monoclinic Ba2H2Br3Cl (Pm, #6) by WC (remark: doubtful: it includes the strain energy of another functional's geometry) => E_mix (ref. BaHBr2 and BaHCl2, both P2/m) 6.966 meV per atom
Ba2H2BrCl3 (Pm) by WC (remark: doubtful: it includes the strain energy of another functional's geometry) => E_mix (ref. BaHBr2 and BaHCl2, both P2/m) 7.196 meV per atom